Calculated properties

When a surface W atom (bonded to 10 W, and to Ru of the adsorbate; 0.1 Å above the adsorbate-free surface's top heavy atom) beside the adsorbed product of the step Ru(dmbd)(CO)3 → Ru(dmbd)(CO)2* + CO* (dmbd = 2,3-dimethylbutadiene) on W(110) (clean surface) (adsorbate coverage of 0.88 per nm²) is calculated with PBEsol ΔSCF on r2SCAN+rVV10 geometries (remark: its lab check passed, but had no case like this; the product may have lower forms), the W 4f7/2 core-level binding energy (CLBE, Fermi-level reference, aligned to one measured peak) is 31.43 eV and the W 4f7/2 binding energy shift relative to the substrate peak is 0.04 eV.